Q: What does HSE06 give for a neutral Se vacancy in tetragonal ordered Cd₀.₂Zn₀.₈Se (I4̄m2, no. 119)?
A: The change in net magnetic moment per vacancy is 0.00 μ_B.

Task: estimate the r2SCAN result for a neutral N vacancy in orthorhombic MgN₃Zr₂ (Pnma, no. 62).
Answer: change in net magnetic moment per vacancy 0.00 μ_B

Q: What does r2SCAN give for a neutral S vacancy in orthorhombic PtSY₂ (Cmcm, no. 63)?
A: The change in net magnetic moment per vacancy is 0.00 μ_B.

Q: What does r2SCAN give for a neutral Li vacancy in tetragonal Br₂ClLi₇O₂ (I4/mmm, no. 139)?
A: The change in net magnetic moment per vacancy is 1 μ_B.

Q: What does PBEsol give for a neutral O vacancy in spinel ZnGa2O4 (Fd-3m)?
A: The change in net magnetic moment per vacancy is 0.00 μ_B.

Q: What does r²SCANh give for a neutral N vacancy in MAX-phase GaNTi₂?
A: The change in net magnetic moment per vacancy is 0.00 μ_B.

Q: What does r2SCAN give for a neutral Zn vacancy in tetragonal ordered Mg₀.₅Zn₀.₅Te (P4̄m2, no. 115)?
A: The change in net magnetic moment per vacancy is 0.00 μ_B.

Task: estimate the HSE06 result for a neutral S vacancy in Ag2HgSiSe3S (Cm).
Answer: change in net magnetic moment per vacancy 0.00 μ_B

Q: What does r2SCAN give for a neutral O vacancy in monoclinic HfLi₂O₆W (Pc, no. 7)?
A: The change in net magnetic moment per vacancy is 0.00 μ_B.

Task: estimate the r²SCAN+U result for a neutral O vacancy in trigonal CrO₆SbTh (P3̄1c, no. 163).
Answer: change in net magnetic moment per vacancy 0.00 μ_B

Task: estimate the HSE06 result for a neutral O vacancy in hexagonal BaGeO₆Te (P6̄c2, no. 188).
Answer: change in net magnetic moment per vacancy 0.00 μ_B

Task: estimate the r2SCAN result for a neutral Pd vacancy in rhombohedral K₂Pd₂Sb (R3̄m, no. 166).
Answer: change in net magnetic moment per vacancy 0.01 μ_B

Q: What does r2SCAN give for a neutral Sc vacancy in rhombohedral O₁₃Sc₂Zr₅ (R3, no. 146)?
A: The change in net magnetic moment per vacancy is 1 μ_B.

Q: What does r2SCAN give for a neutral N vacancy in tetragonal Ca₂Eu₂In₂N (I4₁/amd, no. 141)?
A: The change in net magnetic moment per vacancy is 1.3 μ_B.

Q: What does r2SCAN give for a neutral Ga vacancy in rhombohedral C₃Ga₂Zr₅ (R3̄m, no. 166)?
A: The change in net magnetic moment per vacancy is 0.06 μ_B.

Q: What does r²SCAN+rVV10 give for a neutral Ga vacancy in trigonal GaGe₂Sr (P3̄m1, no. 164)?
A: The change in net magnetic moment per vacancy is 0.00 μ_B.

Task: estimate the r²SCAN+U result for a neutral O vacancy in MgNiGeO4 (Pnma).
Answer: change in net magnetic moment per vacancy 0.00 μ_B

Task: estimate the r²SCAN+rVV10 result for a neutral Ge vacancy in monoclinic CdGeI₄ (C2/m, no. 12).
Answer: change in net magnetic moment per vacancy 1.23 μ_B

Task: estimate the r²SCAN+rVV10 result for a neutral Sb vacancy in rhombohedral BiSb₃Te₆ (R3m, no. 160).
Answer: change in net magnetic moment per vacancy 0.00 μ_B

Q: What does r2SCAN give for a neutral Cu vacancy in triclinic C₃Cu₂S₃ (P1̄, no. 2)?
A: The change in net magnetic moment per vacancy is 0.00 μ_B.

Q: What does r2SCAN give for a neutral N vacancy in cation-ordered orthorhombic N₂TiZn?
A: The change in net magnetic moment per vacancy is 1 μ_B.

Task: estimate the r2SCAN result for a neutral N vacancy in cubic GaN₈Ti₇ (Fm3̄m, no. 225).
Answer: change in net magnetic moment per vacancy 0.00 μ_B

Q: What does r2SCAN give for a neutral K vacancy in orthorhombic Au₃In₄K (Pnma, no. 62)?
A: The change in net magnetic moment per vacancy is 0.00 μ_B.

Q: What does r2SCAN give for a neutral O vacancy in tetragonal O₁₂Pb₄Ti₃Zr (I4mm, no. 107)?
A: The change in net magnetic moment per vacancy is 0.00 μ_B.